First-principles data

Q: What does DFT-r2SCAN give for the Hf2MnRh(110) surface (#225) (4.5 Å film)?
A: The magnetic moment per atom is 0.54 Bohr magnetons per atom.

Q: What does DFT-HSE06 give for the (001) surface of MnNi2 (I41/amd) (21.5 Å film)?
A: The magnetic moment per atom is 1.74 Bohr magnetons per atom.